Simulation summary

crystal	symmetry	case	theory	remark	result
Ti3Ni3GeSi2	-	(10-10) slab, ~10 Å thick, indexed on the ordered crystal's axes, outermost Si replaced by V	PBEsol	-	near-Fermi-level density of states (DOS, window half-width ≈ 0.2 eV) 0.891 states/eV per atom; spin polarisation near the Fermi level -3.22 %; maximum spin magnetic moment on a single atom 1.657 Bohr magnetons
Y2PdGe(110) surface	P2_1/m	slab thickness = 10.0 Å	BLYP	-	near-Fermi-level density of states (DOS, window half-width ≈ 0.2 eV) 0.868 states/eV per atom
Y6SiTe3S2(100) surface	C2/m	slab thickness = 10.0 Å	PBEsol	-	near-Fermi-level density of states (DOS, window half-width ≈ 0.2 eV) 0.667 states/eV per atom
Li2NbF6	P-31m	(11-20) surface, 9.9 Å film	r²SCAN+rVV10	-	near-Fermi-level density of states (DOS, window half-width ≈ 0.2 eV) 1.140 states/eV per atom
Pt5Ni4	-	(001) slab, ~8 Å thick ({210} of the parent cubic lattice), outermost Ni replaced by Cu	PBEsol	-	near-Fermi-level density of states (DOS, window half-width ≈ 0.2 eV) 1.438 states/eV per atom; spin polarisation near the Fermi level -27.67 %; maximum spin magnetic moment on a single atom 0.620 Bohr magnetons
CoNi2Zn(11-20) surface	R-3m	slab thickness = 3.8 Å	HSE06	doubtful: the run may have ended in a false, metastable or unconverged electronic or spin state	near-Fermi-level density of states (DOS, window half-width ≈ 0.2 eV) 0.137 states/eV per atom; spin polarisation near the Fermi level 70.79 %; maximum spin magnetic moment on a single atom 2.192 Bohr magnetons
SrPt2In2	P2_1/m	-	optB88-vdW	-	near-Fermi-level density of states (DOS, window half-width ≈ 0.2 eV) 0.494 states/eV per atom
Sc3Zn4Al2	C2/m	-	r²SCAN+D3(BJ)-ATM	-	near-Fermi-level density of states (DOS, window half-width ≈ 0.2 eV) 0.617 states/eV per atom
Sc5ZrN6(010) surface	C2/m	slab thickness = 4.8 Å	LDA	-	near-Fermi-level density of states (DOS, window half-width ≈ 0.2 eV) 0.263 states/eV per atom
WAl(111) surface	Fd-3m	slab thickness = 10.8 Å	mBEEF	-	near-Fermi-level density of states (DOS, window half-width ≈ 0.2 eV) 0.497 states/eV per atom
PtTeSe4	C2/m	-	rVV10	-	near-Fermi-level density of states (DOS, window half-width ≈ 0.2 eV) 0.389 states/eV per atom; G_VRH 16.61 GPa; E_Hill 44.06 GPa; Poisson's ratio (Voigt–Reuss–Hill average) 0.326
Ta2RuPt(100) surface	I4/mmm	slab thickness = 6.1 Å	r²SCAN+D3(BJ)-ATM+SOC	-	near-Fermi-level density of states (DOS, window half-width ≈ 0.2 eV) 1.023 states/eV per atom
VMnGa(110) surface	I4mm	slab thickness = 12.6 Å	PBEsol	-	near-Fermi-level density of states (DOS, window half-width ≈ 0.2 eV) 0.762 states/eV per atom
Zr2AlSi2	Immm	(100) surface, 7.7 Å film	HSE06	-	near-Fermi-level density of states (DOS, window half-width ≈ 0.2 eV) 0.395 states/eV per atom
Co2PdNi(11-20) surface	P-6m2	slab thickness = 6.4 Å	HISS	doubtful: the cells may be in different spin or electronic states, so their differences needn't come from the stated change	near-Fermi-level density of states (DOS, window half-width ≈ 0.2 eV) 0.168 states/eV per atom; spin polarisation near the Fermi level 25.05 %; maximum spin magnetic moment on a single atom 2.318 Bohr magnetons
ScZrSi(100) surface	P4/nmm	slab thickness = 16.0 Å	SOGGA	-	near-Fermi-level density of states (DOS, window half-width ≈ 0.2 eV) 0.960 states/eV per atom